With LDA, we obtain for rhombohedral Zr<sub>5</sub>CN<sub>4</sub> (R-3m) a theoretical VBM–CBM gap of 0.0 eV. Calculations on orthorhombic MnCs<sub>2</sub>Se<sub>2</sub> (Ibam) with r²SCAN+rVV10, with faces that a learned potential relaxed and DFT didn't yield a formation energy of a 5 nm nanoparticle from MLIP-relaxed slabs (no DFT relaxation) of -1.199 eV atom⁻¹. Calculations on a tetragonal ZrTe(112) slab (I4<sub>1</sub>md) with r²SCAN+rVV10 yield a surface formation energy of 1.3 J m-2. With r²SCAN+rVV10, against HSE06's band edges, we obtain for interstitial H in SrAg2SiSe4 (I222) an E<sub>f</sub>(H_i⁺, E<sub>F</sub> = E<sub>VBM</sub>) of 2.05 eV.